First-principles data

Compound  Method  Remark  Result
O on Se's site beside O on Se's site in the same plane in free-standing monolayer 2H-WSe2  HSE06 hybrid DFT  -  q at E<sub>F</sub> = E<sub>VBM</sub> + E<sub>g</sub>/2 0.00 e; sole thermodynamically stable charge 0.00 e
Cu adatom defect in free-standing monolayer h-BN  r2SCAN+rVV10  -  q at E<sub>F</sub> = E<sub>VBM</sub> + E<sub>g</sub>/2 0.00 e
free-standing 2H-MoTe<sub>2</sub> monolayer with C at the Te site  HSE06 hybrid DFT  -  q at E<sub>F</sub> = E<sub>VBM</sub> + E<sub>g</sub>/2 0.00 e; q<sub>max</sub> (stable charge states) 0.00 e; stable charge state, min. -1 e
Ag_Pt in free-standing monolayer 1T-PtSe<sub>2</sub>  rev-vdW-DF2  -  q at E<sub>F</sub> = E<sub>VBM</sub> + E<sub>g</sub>/2 0.00 e
Co on W's site beside an adatom of H in free-standing monolayer 2H-WS2  r2SCAN+rVV10  -  q at E<sub>F</sub> = E<sub>VBM</sub> + E<sub>g</sub>/2 0.00 e
Ti interstitial impurity inside a free-standing trigonal-prismatic (2H) MoS<sub>2</sub> monolayer  dielectric-dependent range-separated hybrid r2SCAN  -  q at E<sub>F</sub> = E<sub>VBM</sub> + E<sub>g</sub>/2 0.00 e; q<sub>max</sub> (stable charge states) 1 e; stable charge state, min. -1 e
in-plane Mo_Se + V_Se pair in a suspended 2H-MoSe<sub>2</sub> monolayer  rev-vdW-DF2  -  q at E<sub>F</sub> = E<sub>VBM</sub> + E<sub>g</sub>/2 0.00 e
Mg on Sn's site in free-standing monolayer 1T-SnS2  HSE06 hybrid DFT  a charge is only barely stable  q at E<sub>F</sub> = E<sub>VBM</sub> + E<sub>g</sub>/2 0.00 e; q<sub>max</sub> (stable charge states) 2 e; stable charge state, min. -2 e